First-principles data

Tb6ScS8 (Fm-3m) | DFT-r2SCAN | resistivity ρ at 300 K 29.5 μΩ-cm
ScZr4N5 (I4/m) | DFT-PBEsol | resistivity ρ at 300 K 12.3 μΩ-cm
TmNiGe2 (Cmcm) | DFT-r2SCAN | resistivity ρ at 300 K 27.1 μΩ-cm
AuAl (P21/m) | DFT-PBEsol | resistivity ρ at 300 K 10.7 μΩ-cm; vs measured: resistivity = 12.4 μΩ cm (monoclinic B31)